PBE0-D3(BJ)/SMD//B3LYP-D4 gives the aqueous cleavage of the B-O bond of B(OH)2-OB(OH)2 (a cluster model of B2O3) by H3PO4 (3 further explicit waters, etchant at 1 mol/L, associative path) (remark: this method missed its lab check) a Gibbs energy of the first intermediate relative to the separated reactants (adduct, 25 °C) of 31.0 kJ/mol.
r2SCAN-D4/SMD//B3LYP-D4 predicts that H3PO4-mediated Si–N bond cleavage in the Si(OH)3-NHSi(OH)3 cluster model of SiN_x in water (associative attack at 1 molar etchant, with 3 more water molecules included explicitly) (remark: this method missed its lab check) has a Gibbs energy of the first intermediate relative to the separated reactants (adduct, 25 °C) of 4.5 kJ/mol, a Gibbs energy of the second intermediate relative to the separated reactants (adduct, 25 °C) of 6.1 kJ/mol and a Gibbs energy of the third transition state relative to the separated reactants (Si-N breaks and H transfer, 25 °C) of 14.4 kJ/mol.
DLPNO-CCSD(T)/CBS//B3LYP-D4 plus ωB97M-V/SMD solvation predicts that HF-mediated Ge–O cleavage of Ge(OH)3-OSiH3 in water (cluster model for the oxide of SiGe) (1 further explicit water, etchant at 1 mol/L, associative path) (remark: this method missed its lab check; a structure keeps a stray imaginary mode) has a Gibbs energy of the first intermediate relative to the separated reactants (adduct, 25 °C) of 18.9 kJ/mol.
ωB97M-V/SMD//B3LYP-D4 predicts that Si–Si bond rupture by NH3 in an aqueous medium for silicon modeled as SiH3-SiH3 (with 3 extra water molecules treated explicitly, 1 mol L⁻¹ etchant, direct pathway involving no adduct) (remark: this method missed its lab check) has a Gibbs energy of the first intermediate relative to the separated reactants (with the bond broken and a new group on the center, 25 °C) of 128.9 kJ/mol, a Gibbs energy of the second intermediate relative to the separated reactants (with the bond broken and a new group on the center, 25 °C) of 108.9 kJ/mol and a Gibbs energy of the third transition state relative to the separated reactants (2 H transfers, 25 °C) of 111.5 kJ/mol.